Crystal & Symmetry & Method & Formation enthalpy [eV/atom] \\
\hline
tetragonal In3Cs & I-4m2 & r2SCAN & -0.29 \\
tetragonal VTiAs & P4/nmm & r2SCAN & -0.86 \\